Computed values

GaAlNb₆ [Pm3̄]
functional: WC
remark: doubtful: it includes the strain energy of another functional's geometry
ΔE_mix vs. Pm3̄n Nb₃Al and Pm3̄n Nb₃Ga: -3.090 meV per atom